{"formula": "KBaZrNbO₆", "sg": "F-43m", "case": "keeping the KBaTiNbO₆ lattice", "xc": "DFT (r2SCAN)", "calculated bandgap [eV]": 3.0}
{"formula": "VCoB₂", "sg": "I-4m2", "case": "keeping the MnCoB₂ lattice", "xc": "DFT (r2SCAN)", "calculated bandgap [eV]": 0.0}
{"formula": "Ge₃Si₃C₂", "sg": "Pmm2", "case": "+1.2% equibiaxial strain in (001)", "xc": "DFT-PBEsol", "maximum distance from Ge to its first-shell neighbors [Å]": 2.404, "lattice strain Δd/d_0 of the (001) planes [%]": -1.051}
{"formula": "RuFe", "sg": "R-3m", "xc": "DFT (LDA)", "remark": "not the ground state", "net spin moment [μB/atom]": 0.6}